tetragonal ScTaO4 in I-4m2, (100)-oriented surface, t_film = 5.9 Å by SevenNet-0 (machine-learned potential) -> surface energy 0.8 J/m2
orthorhombic W3Mo2 in Fmmm, (010)-oriented surface, t_film = 8.9 Å by PET-MAD-S 1.6 (machine-learned potential) -> surface energy 3.3 J/m2
hexagonal BaTl2 in P6_3/mmc, (10-10)-oriented surface, t_film = 18.2 Å by LDA (remark: doubtful: it includes the strain energy of another functional's geometry) -> surface energy 1.0 J/m2
monoclinic VMoGe4 in P2_1/m, (010)-oriented surface, t_film = 3.4 Å by GGA-PBEsol (remark: doubtful: it includes the strain energy of another functional's geometry) -> surface energy 1.8 J/m2
sinoite (Si2N2O), (110)-oriented surface, t_film = 9.4 Å by GGA-PBE (remark: doubtful: it includes the strain energy of another functional's geometry) -> surface energy 1.8 J/m2
orthorhombic PtNiGeSi in Pmn2_1, (100)-oriented surface, t_film = 7.0 Å by MACE-MPA-0 (machine-learned potential) -> surface energy 1.3 J/m2
β-tin-type InSb, (100)-oriented surface, t_film = 14.5 Å by PBE+D3(BJ) (remark: doubtful: it includes the strain energy of another functional's geometry) -> surface energy 0.6 J/m2
hexagonal Mo3CrN4 in P-6m2, (11-20)-oriented surface, t_film = 7.0 Å by GGA-PBE (remark: doubtful) -> surface energy 2.2 J/m2
orthorhombic ZrTa in Cmmm, (010)-oriented surface, t_film = 7.2 Å by SevenNet-l3i5 (machine-learned potential) -> surface energy 1.1 J/m2
orthorhombic BiPO4 in Cmcm, (001)-oriented surface, t_film = 14.4 Å by SevenNet-0 (machine-learned potential) -> surface energy 0.3 J/m2
tetragonal LiFeAs in P4/nmm, (100)-oriented surface, t_film = 3.7 Å by GGA-PBEsol (remark: doubtful) -> surface energy 1.5 J/m2
monoclinic GeSiO4 in P2/c, (001)-oriented surface, t_film = 7.0 Å by GGA-PBE -> surface energy 1.3 J/m2